r²SCAN with the gap of HSE06, with independent particles gives indium monosulfide (InS) [#160] a max. principal RI (λ = 1550 nm) of 2.71.
r²SCAN+rVV10 gives Mg3Hg2Se5 [I-4m2] an average volume per atom of 27 Å³ per atom.
r2SCAN predicts that Fe3Sc2Si [#194] has a ΔEf of -0.4 eV/atom.
r2SCAN gives MnSc2Se4 [Fd-3m] a D_calc of 4.45 g/cm³, an energy relative to competing phases of -4 meV atom⁻¹ and a cohesion energy of 4.74 eV/atom.